DFT results

Task: estimate the r2SCAN+rVV10 result for a freestanding (101)-oriented HfO2 thin film 8 cation layers thick, cut from the ferroelectric orthorhombic Pca2_1 phase (polar axis c, with 3 × (O replaced by NH) on each face per 36 Å² cell) (remark: not checked against measurements; the bare film is only metastable; it may have no barrier to the lower form; sensitive to the arrangement of H; only metastable).
Answer: change in ionisation energy from the bare film (from the bulk band edge, mean of both faces) -0.88 eV